KNBr [C2/m] by HSE06 → calculated E_g 5.4 eV